Calculated properties

- MnGa<sub>2</sub> (#123): PET-OMat-S (machine-learned potential) volume 16.1 Å³ per atom